First-principles data

r2SCAN+rVV10 gives CeNaPdSe3 (No. 11) a net moment of 0.00 μB/atom.